formula, system, theory, remark, result
H at an interstitial site in amorphous In-Al oxide (In:Al = 2:1 at. ratio), averaged over sites, HSE06 (relaxed in HSE06) + transition-state theory with r2SCAN prefactors, a learned potential made the glass; not checked against measurements; in r2SCAN it would probably ionise first at some sites, "log10(rate/s⁻¹) at T = 100 °C, metal-bound H hopping to another metal by the lowest-barrier path, charge -1 2.1; log10(rate/s⁻¹) at T = 250 °C, metal-bound H hopping to another metal by the lowest-barrier path, charge -1 5.2; log10(rate/s⁻¹) at T = 400 °C, metal-bound H hopping to another metal by the lowest-barrier path, charge -1 7.0"
an O vacancy in amorphous In-Ga-Zn oxide (In:Ga:Zn = 2:3:1), mean over sites, HISS + transition-state theory with r2SCAN prefactors, a learned potential made the glass; not checked against measurements, "common logarithm of the vacancy jump frequency in s⁻¹ over the lowest barrier, charge state +2, at 100 °C 3.5"
fluorine substituting for oxygen in amorphous indium gallium zinc oxide (In:Ga:Zn = 1:2:1), averaged over sites, HSE06 (relaxed in HSE06) + transition-state theory with r2SCAN prefactors, a learned potential made the glass; not checked against measurements; a lower hop is often missed; one hop doesn't show how mobile it is, "log10 Γ for the lowest-barrier hop of F to another site, Γ in s⁻¹, q = +1, 100 °C -10.9; log10 Γ for the lowest-barrier hop of F to another site, Γ in s⁻¹, q = +1, 250 °C -4.0; log10 Γ for the lowest-barrier hop of F to another site, Γ in s⁻¹, q = +1, 400 °C -0.2"
an O vacancy holding one H in amorphous In-Y oxide (In:Y = 5:1), mean over sites, HSE06 + transition-state theory with r2SCAN prefactors, a learned potential made the glass; not checked against measurements; in r2SCAN it would probably ionise first at some sites, "log10(rate/s⁻¹) at T = 100 °C, metal-bound H hopping to another metal by the lowest-barrier path, charge +1 -4.5; log10(rate/s⁻¹) at T = 250 °C, metal-bound H hopping to another metal by the lowest-barrier path, charge +1 0.6; log10(rate/s⁻¹) at T = 400 °C, metal-bound H hopping to another metal by the lowest-barrier path, charge +1 3.5"
"molecular O₂ trapped interstitially in an amorphous In/Ga/Zn oxide, In:Ga:Zn = 4:1:1", mean over sites beside voids, r2SCAN + transition-state theory, a learned potential made the glass; not checked against measurements; it may sooner change its charge at most sites; a lower hop is often missed; one hop doesn't show how mobile it is, "log10 of the lowest-barrier hop rate per second for O₂ migration, charge 0, at 100 °C -11.3; log10 of the lowest-barrier hop rate per second for O₂ migration, charge 0, at 250 °C -4.6; log10 of the lowest-barrier hop rate per second for O₂ migration, charge 0, at 400 °C -0.9"
a-InGaZnO₄ (cooled at 270 K/ps) with interstitial O, averaged over sites, r2SCAN + transition-state theory, a learned potential made the glass; not checked against measurements; it may sooner change its charge at most sites; a lower hop is often missed, "lg of the lowest-barrier O-O bond exchange rate to another O pair in s⁻¹, charge 0, at 100 °C -0.2; lg of the lowest-barrier O-O bond exchange rate to another O pair in s⁻¹, charge 0, at 250 °C 3.6; lg of the lowest-barrier O-O bond exchange rate to another O pair in s⁻¹, charge 0, at 400 °C 5.7"
N₂ interstitial in amorphous Ga-Zn oxide with a cation ratio of Ga:Zn = 2:1, mean over sites beside voids, HISS + transition-state theory with r2SCAN prefactors, a learned potential made the glass; not checked against measurements; a lower hop is often missed; one hop doesn't show how mobile it is, "log10 of the lowest-barrier hop rate per second for N₂ migration, charge 0, at 100 °C -7.3; log10 of the lowest-barrier hop rate per second for N₂ migration, charge 0, at 250 °C -1.7; log10 of the lowest-barrier hop rate per second for N₂ migration, charge 0, at 400 °C 1.4"
Cl_O in amorphous In-Ga oxide (In:Ga = 1:1), averaged over sites, HSE06 (relaxed in HSE06) + transition-state theory with r2SCAN prefactors, a learned potential made the glass; not checked against measurements; a lower hop is often missed; one hop doesn't show how mobile it is, "log10 Γ for the lowest-barrier hop of Cl to another site, Γ in s⁻¹, q = +1, 100 °C -13.8; log10 Γ for the lowest-barrier hop of Cl to another site, Γ in s⁻¹, q = +1, 250 °C -6.2; log10 Γ for the lowest-barrier hop of Cl to another site, Γ in s⁻¹, q = +1, 400 °C -2.0"
one H atom captured in an O vacancy in a-InAlZnO_x (In:Al:Zn = 3:1:2), averaged over sites, HISS + transition-state theory with r2SCAN prefactors, a learned potential made the glass; not checked against measurements; in r2SCAN it would probably ionise first at some sites, "log10 hopping rate [s⁻¹], metal-bound H to OH, lowest-Ea hop, charge state +1, 100 °C -2.0; log10 hopping rate [s⁻¹], metal-bound H to OH, lowest-Ea hop, charge state +1, 250 °C 2.3; log10 hopping rate [s⁻¹], metal-bound H to OH, lowest-Ea hop, charge state +1, 400 °C 4.7"
F at an interstitial site in amorphous In-Ga-Zn oxide (In:Ga:Zn = 1:3:6 at. ratio), averaged over sites, DD-PBE0 + transition-state theory with r2SCAN prefactors, "a learned potential made the glass; not checked against measurements; a lower hop is often missed; one hop doesn't show how mobile it is; leaves out hops that are too fast for the theory, which lowers the mean", "log10 Γ for the lowest-barrier hop of F to another site, Γ in s⁻¹, q = -1, 100 °C 1.0; log10 Γ for the lowest-barrier hop of F to another site, Γ in s⁻¹, q = -1, 250 °C 4.5; log10 Γ for the lowest-barrier hop of F to another site, Γ in s⁻¹, q = -1, 400 °C 6.4"
interstitial hydrogen in amorphous In₂O₃, averaged over sites, HSE06 (relaxed in HSE06) + transition-state theory with r2SCAN prefactors, a learned potential made the glass; not checked against measurements; in r2SCAN it would probably ionise first at some sites; a larger cell would probably lower r2SCAN's barrier at some sites, "log10(rate/s⁻¹) at T = 100 °C, metal-bound H hopping to another metal by the lowest-barrier path, charge -1 3.6; log10(rate/s⁻¹) at T = 250 °C, metal-bound H hopping to another metal by the lowest-barrier path, charge -1 6.3; log10(rate/s⁻¹) at T = 400 °C, metal-bound H hopping to another metal by the lowest-barrier path, charge -1 7.8"
"molecular N₂ trapped interstitially in an amorphous In/Ga/Zn oxide, In:Ga:Zn = 2:1:2", mean over sites beside voids, HSE06 (relaxed in HSE06) + transition-state theory with r2SCAN prefactors, a learned potential made the glass; not checked against measurements; a lower hop is often missed; one hop doesn't show how mobile it is, "log10 of the lowest-barrier hop rate per second for N₂ migration, charge 0, at 100 °C -4.3; log10 of the lowest-barrier hop rate per second for N₂ migration, charge 0, at 250 °C 0.4; log10 of the lowest-barrier hop rate per second for N₂ migration, charge 0, at 400 °C 3.0"
interstitial Cl in amorphous In-Zn oxide (In:Zn = 1:2), mean over sites, HSE06 (relaxed in HSE06) + transition-state theory with r2SCAN prefactors, a learned potential made the glass; not checked against measurements; a lower hop is often missed; one hop doesn't show how mobile it is, "log10 Γ for the lowest-barrier hop of Cl to another site, Γ in s⁻¹, q = -1, 100 °C -1.8; log10 Γ for the lowest-barrier hop of Cl to another site, Γ in s⁻¹, q = -1, 250 °C 2.2; log10 Γ for the lowest-barrier hop of Cl to another site, Γ in s⁻¹, q = -1, 400 °C 4.5"
O at an interstitial site in amorphous In-Ga oxide (In:Ga = 3:1 at. ratio), averaged over sites, HSE06 (relaxed in HSE06) + transition-state theory with r2SCAN prefactors, "a learned potential made the glass; not checked against measurements; it may sooner change its charge at some sites; a lower hop is often missed; leaves out hops that are too fast for the theory, which lowers the mean", "log10 of the lowest-barrier hop rate per second, charge -2, spare oxide ion moving on, at 100 °C 1.1; log10 of the lowest-barrier hop rate per second, charge -2, spare oxide ion moving on, at 250 °C 4.6; log10 of the lowest-barrier hop rate per second, charge -2, spare oxide ion moving on, at 400 °C 6.5"
chlorine substituting for oxygen in amorphous indium gallium zinc oxide (In:Ga:Zn = 3:1:1), averaged over sites, HSE06 (relaxed in HSE06) + transition-state theory with r2SCAN prefactors, a learned potential made the glass; not checked against measurements; a lower hop is often missed; one hop doesn't show how mobile it is, "log10 Γ for the lowest-barrier hop of Cl to another site, Γ in s⁻¹, q = +1, 100 °C -11.1; log10 Γ for the lowest-barrier hop of Cl to another site, Γ in s⁻¹, q = +1, 250 °C -4.2; log10 Γ for the lowest-barrier hop of Cl to another site, Γ in s⁻¹, q = +1, 400 °C -0.4"
H-occupied O vacancy in amorphous In-La oxide with In:La = 5:1, averaged over sites, DD-PBE0 + transition-state theory with r2SCAN prefactors, a learned potential made the glass; not checked against measurements; in r2SCAN it would probably ionise first at some sites, "log10 hopping rate [s⁻¹], metal-bound H to OH, lowest-Ea hop, charge state +1, 100 °C -3.0; log10 hopping rate [s⁻¹], metal-bound H to OH, lowest-Ea hop, charge state +1, 250 °C 1.6; log10 hopping rate [s⁻¹], metal-bound H to OH, lowest-Ea hop, charge state +1, 400 °C 4.1"
H-occupied O vacancy in amorphous In-Mg oxide with In:Mg = 5:1, averaged over sites, DD-PBE0 + transition-state theory with r2SCAN prefactors, a learned potential made the glass; not checked against measurements; in r2SCAN it would probably ionise first at some sites, "log10(rate/s⁻¹) at T = 100 °C, metal-bound H hopping to another metal by the lowest-barrier path, charge +1 -3.9; log10(rate/s⁻¹) at T = 250 °C, metal-bound H hopping to another metal by the lowest-barrier path, charge +1 0.9; log10(rate/s⁻¹) at T = 400 °C, metal-bound H hopping to another metal by the lowest-barrier path, charge +1 3.5"
an interstitial N2 molecule in amorphous Ga-Zn oxide (Ga:Zn = 1:2), mean over sites beside voids, HISS + transition-state theory with r2SCAN prefactors, a learned potential made the glass; not checked against measurements; a lower hop is often missed; one hop doesn't show how mobile it is, "log10 of the lowest-barrier hop rate per second for N₂ migration, charge 0, at 100 °C -10.9; log10 of the lowest-barrier hop rate per second for N₂ migration, charge 0, at 250 °C -4.4; log10 of the lowest-barrier hop rate per second for N₂ migration, charge 0, at 400 °C -0.8"
O at an interstitial site in amorphous In-Ga-Zn oxide (In:Ga:Zn = 3:2:1 at. ratio), averaged over sites, HSE06 (relaxed in HSE06) + transition-state theory with r2SCAN prefactors, a learned potential made the glass; not checked against measurements; it may sooner change its charge at most sites; a lower hop is often missed, "lg of the lowest-barrier O-O bond exchange rate to another O pair in s⁻¹, charge 0, at 100 °C -6.2; lg of the lowest-barrier O-O bond exchange rate to another O pair in s⁻¹, charge 0, at 250 °C -0.7; lg of the lowest-barrier O-O bond exchange rate to another O pair in s⁻¹, charge 0, at 400 °C 2.4"
Cl_O in amorphous In-Ga oxide (In:Ga = 2:1), averaged over sites, HSE06 (relaxed in HSE06) + transition-state theory with r2SCAN prefactors, a learned potential made the glass; not checked against measurements; a lower hop is often missed; one hop doesn't show how mobile it is, "log10 Γ for the lowest-barrier hop of Cl to another site, Γ in s⁻¹, q = +1, 100 °C -9.4; log10 Γ for the lowest-barrier hop of Cl to another site, Γ in s⁻¹, q = +1, 250 °C -3.1; log10 Γ for the lowest-barrier hop of Cl to another site, Γ in s⁻¹, q = +1, 400 °C 0.5"
F at an interstitial site in amorphous In-Ga-Zn oxide (In:Ga:Zn = 5:1:3 at. ratio), averaged over sites, HISS + transition-state theory with r2SCAN prefactors, a learned potential made the glass; not checked against measurements; a lower hop is often missed; one hop doesn't show how mobile it is, "log10 Γ for the lowest-barrier hop of F to another site, Γ in s⁻¹, q = -1, 100 °C -1.3; log10 Γ for the lowest-barrier hop of F to another site, Γ in s⁻¹, q = -1, 250 °C 2.8; log10 Γ for the lowest-barrier hop of F to another site, Γ in s⁻¹, q = -1, 400 °C 5.1"
an O vacancy holding one H in amorphous Ga-Zn oxide (Ga:Zn = 1:5), mean over sites, HSE06 + transition-state theory with r2SCAN prefactors, a learned potential made the glass; not checked against measurements, "log10 hopping rate [s⁻¹], metal-bound H to OH, lowest-Ea hop, charge state +1, 250 °C 0.7"